DFT results

Crystal; Case; Functional; Remark; Result
O vacancy with added 2 H near the interface of SiO₂ on 4H-SiC(112̄0); 0.6 Å into the a-SiO₂ from interface 1; r2SCAN; "one site in one model; the passivant doesn't stay bonded at the defect; not checked against measurements"; "−ΔE for the capture of 2 free H atoms, with q = 0 before and after capture 6.00 eV; binding energy (positive if bound) relative to 2 free H atoms (Fermi level at mid-gap of 4H-SiC) 6.00 eV; binding energy (positive if bound) relative to 2 free H atoms (Fermi level at the CBM of 4H-SiC) 6.00 eV"
O vacancy with added 2 H near the interface of amorphous Al2O3 on ZnO(11-20); distance from interface 1 into the ZnO: 0.5 Å; HSE06; "one site in one model; not checked against measurements"; "−ΔE for the capture of 2 free H atoms, with q = +2 before and after capture 6.60 eV; −ΔE for the capture of 2 free H atoms, with q = +1 before and after capture 3.60 eV; −ΔE for the capture of 2 free H atoms, with q = 0 before and after capture 4.54 eV; binding energy relative to 2 free H atoms (positive if bound), Fermi level at the CBM of ZnO 5.80 eV"
regular Si-Si bond with added 2 H near the interface of SiO₂ on Si₀.₅Ge₀.₅(001) strained to Si; distance from interface 1 into the Si₀.₅Ge₀.₅: 1.6 Å; r2SCAN; "one site in one model; includes a wider rearrangement of the stack; its depth differs with its charge; not checked against measurements"; "−ΔE for the capture of 2 free H atoms, with q = 0 before and after capture 4.54 eV; energy to remove 2 H atoms to the free-atom limit, Fermi level at the top of the Si₀.₅Ge₀.₅ valence band 4.54 eV; binding energy vs. 2 free H atoms (bound if > 0), Fermi energy at the centre of the Si₀.₅Ge₀.₅ gap 4.54 eV; binding energy relative to 2 free H atoms (positive if bound), Fermi level at the CBM of Si₀.₅Ge₀.₅ 4.54 eV"
complex of one oxygen vacancy and 2 hydrogen atoms near the interface of amorphous SiO₂ with the β-Ga₂O₃(2̄01) substrate; distance into β-Ga₂O₃ from interface 1: 1.0 Å; HSE06; "one site in one model; the passivant doesn't stay bonded at the defect; its depth differs with its charge; not checked against measurements"; "−ΔE for the capture of 2 free H atoms, with q = +2 before and after capture 7.09 eV; binding energy (positive if bound) relative to 2 free H atoms (Fermi level at mid-gap of β-Ga2O3) 7.09 eV"